Simulation summary

compound; symmetry; theory; result
Mg2Pt8Sb; P4/mmm; r2SCAN; "absolute value of eQV_zz/h at the antimony nucleus 24.6 MHz; maximum antimony nuclear quadrupole resonance (NQR) frequency 7.39 MHz"
La2Rh5GaB2; P4/mbm; r2SCAN; "absolute value of eQV_zz/h at the gallium nucleus 26.1 MHz; maximum gallium nuclear quadrupole resonance (NQR) frequency 13.0 MHz; Vzz at the B nucleus -0.38 ×10²¹ V/m²; quadrupole asymmetry parameter for boron 0.78; absolute value of eQV_zz/h at the boron nucleus 0.373 MHz; maximum boron nuclear quadrupole resonance (NQR) frequency 0.205 MHz"
Ba2Au7Ga; P-4m2; r2SCAN; "absolute value of eQV_zz/h at the gallium nucleus 11.7 MHz; maximum gallium nuclear quadrupole resonance (NQR) frequency 5.87 MHz"
LiCuSbO4; Imma; r2SCAN+U; "absolute value of eQV_zz/h at the copper nucleus 80.3 MHz; maximum copper nuclear quadrupole resonance (NQR) frequency 40.2 MHz; Vzz at the Sb nucleus 10.0 ×10²¹ V/m²; quadrupole asymmetry parameter for antimony 0.57; absolute value of eQV_zz/h at the antimony nucleus 132 MHz; maximum antimony nuclear quadrupole resonance (NQR) frequency 37.4 MHz"
Rb6ZrF12; R-3; r2SCAN; "absolute value of eQV_zz/h at the zirconium nucleus 18.3 MHz; maximum zirconium nuclear quadrupole resonance (NQR) frequency 5.49 MHz"
Pt9In2Sb; P4/mmm; r2SCAN; "absolute value of eQV_zz/h at the antimony nucleus 7.55 MHz; maximum antimony nuclear quadrupole resonance (NQR) frequency 2.26 MHz"
Gd2Sc2Tl2O; I4/mmm; r2SCAN; "absolute value of eQV_zz/h at the oxygen nucleus 1.03 MHz; maximum oxygen nuclear quadrupole resonance (NQR) frequency 0.309 MHz"
Ca2Ni3RuAs4; P-4m2; r2SCAN; "absolute value of eQV_zz/h at the ruthenium nucleus 43.7 MHz; maximum ruthenium nuclear quadrupole resonance (NQR) frequency 13.1 MHz"
V2AuAl; I4/mmm; r2SCAN; "absolute value of eQV_zz/h at the aluminum nucleus 7.05 MHz; maximum aluminum nuclear quadrupole resonance (NQR) frequency 2.12 MHz"
Nb2VSb; Ama2; r2SCAN; "absolute value of eQV_zz/h at the antimony nucleus 39.4 MHz; maximum antimony nuclear quadrupole resonance (NQR) frequency 11.7 MHz"
ZrRuSn; P4/nmm; r2SCAN; "absolute value of eQV_zz/h at the ruthenium nucleus 53.0 MHz; maximum ruthenium nuclear quadrupole resonance (NQR) frequency 15.9 MHz; Vzz at the Sn nucleus -4.48 ×10²¹ V/m²; quadrupole asymmetry parameter for tin 0.00"
Cs2TaBr2Cl4; I4/mmm; r2SCAN+rVV10; "absolute value of eQV_zz/h at the tantalum nucleus 1654 MHz; maximum tantalum nuclear quadrupole resonance (NQR) frequency 338 MHz; Vzz at the Br nucleus 18.8 ×10²¹ V/m²; quadrupole asymmetry parameter for bromine 0.44; absolute value of eQV_zz/h at the bromine nucleus 140 MHz; maximum bromine nuclear quadrupole resonance (NQR) frequency 72.3 MHz"
RbSm2CuS4; Cmcm; r2SCAN; "absolute value of eQV_zz/h at the copper nucleus 13.3 MHz; maximum copper nuclear quadrupole resonance (NQR) frequency 7.08 MHz"
Ni(BrO4)2·6H2O; P-3; r2SCAN+rVV10; "absolute value of eQV_zz/h at the bromine nucleus 1.67 MHz; maximum bromine nuclear quadrupole resonance (NQR) frequency 0.835 MHz"
Sc4CoAs; Pnma; r2SCAN; "absolute value of eQV_zz/h at the arsenic nucleus 16.2 MHz; maximum arsenic nuclear quadrupole resonance (NQR) frequency 8.93 MHz"
SrMgSn; P63mc; r2SCAN; "absolute value of eQV_zz/h at the magnesium nucleus 8.88 MHz; maximum magnesium nuclear quadrupole resonance (NQR) frequency 2.66 MHz; Vzz at the Sn nucleus 3.26 ×10²¹ V/m²; quadrupole asymmetry parameter for tin 0.00"